Compound & Symmetry & Functional & Result \\
\hline
Na3Sr3Sb2As & P-62m & r2SCAN+rVV10 shifted to the HSE06 gap & refractive index at 589 nm (across c) 3.63; refractive index at 589 nm (along c) 3.58 \\
MgSO3 (magnesium sulfite) & No. 14 & r2SCAN shifted to the HSE06 gap & refractive index at 589 nm (at 36° from c) 1.64; refractive index at 589 nm (along b) 1.75; refractive index at 589 nm (at 34° from a) 1.75 \\
K4La3YS8 & No. 166 & r2SCAN+rVV10 shifted to the HSE06 gap & refractive index at 589 nm (across c) 2.29; refractive index at 589 nm (along c) 2.15 \\
RaMg2Bi2 & No. 164 & r2SCAN+rVV10 shifted to the HSE06 gap & refractive index at 589 nm (across c) 4.14; refractive index at 589 nm (along c) 4.54 \\
Ra2BiAt & R-3m & r2SCAN shifted to the HSE06 gap + spin-orbit coupling & refractive index at 589 nm (across c) 2.66; refractive index at 589 nm (along c) 3.17 \\
RbLiCu2Cl4 & I222 & r2SCAN+rVV10 shifted to the HSE06 gap & refractive index at 589 nm (along a) 1.77; refractive index at 589 nm (along b) 1.76; refractive index at 589 nm (along c) 1.77 \\
GaGeAsSe & No. 156 & r2SCAN+rVV10 shifted to the HSE06 gap & refractive index at 589 nm (across c) 3.57; refractive index at 589 nm (along c) 3.42 \\
Na3PrNd2Te6 & No. 12 & r2SCAN+rVV10 shifted to the HSE06 gap & refractive index at 589 nm (perpendicular to the ab plane) 2.84; refractive index at 589 nm (along b) 3.16; refractive index at 589 nm (along a) 3.16 \\
WMo2Te4Se2 & P3m1 & r2SCAN+rVV10 shifted to the HSE06 gap & refractive index at 589 nm (across c) 4.92; refractive index at 589 nm (along c) 3.66 \\
Na2TlTiBr6 & No. 1 & r2SCAN+U+rVV10 shifted to the HSE06 gap & refractive index at 589 nm (at 57° from a) 1.98; refractive index at 589 nm (at 18° from c) 2.00; refractive index at 589 nm (at 26° from b) 2.01 \\
LiTaSiO5 & C2/c & r2SCAN shifted to the HSE06 gap & refractive index at 589 nm (perpendicular to the bc plane) 1.81; refractive index at 589 nm (along b) 1.84; refractive index at 589 nm (along c) 1.91 \\
CaCu2O4 & No. 57 & r2SCAN shifted to the HSE06 gap & refractive index at 589 nm (along a) 2.29; refractive index at 589 nm (along b) 3.19; refractive index at 589 nm (along c) 3.42 \\
KAs4O6Br & P6/mmm & r2SCAN+rVV10 shifted to the HSE06 gap & refractive index at 589 nm (across c) 2.06; refractive index at 589 nm (along c) 1.89 \\
Rb2RuCl4F2 & No. 12 & r2SCAN+rVV10 shifted to the HSE06 gap & refractive index at 589 nm (at 10° from a) 1.70; refractive index at 589 nm (along b) 1.87; refractive index at 589 nm (nearly perpendicular to the ab plane) 1.88 \\
Ba2CaOsN4 & No. 59 & r2SCAN shifted to the HSE06 gap & refractive index at 589 nm (along a) 1.54; refractive index at 589 nm (along b) 2.42; refractive index at 589 nm (along c) 3.15 \\
KInMo2O8 & No. 62 & r2SCAN shifted to the HSE06 gap & refractive index at 589 nm (along a) 1.96; refractive index at 589 nm (along b) 1.92; refractive index at 589 nm (along c) 1.94 \\